Computed values

## TmPO4 [I41/amd]
BLYP results
ω_max(Γ) with LO-TO splitting: 1122 cm-1

## B2 CsCl
GGA-PBEsol results
ω_max(Γ) with LO-TO splitting: 156 cm-1
LO phonon frequency at Γ: 156 cm-1
experimental value: zone-centre LO phonon 160 cm⁻¹ (CsCl type)

## MnWO4 [P2/c]
PBE0 results
ω_max(Γ) with LO-TO splitting: 915 cm-1

## zincblende GaP [F-43m, #216]
r²SCAN, harmonic results
ω_max(Γ) with LO-TO splitting: 397 cm-1
Γ-point TO mode frequency: 360 cm-1
experimental value: zone-centre LO phonon 403 cm⁻¹ (approximate, 430 nm particles with bulk-like spectrum, Raman scattering), zone-centre TO phonon 367 cm⁻¹ (300 K)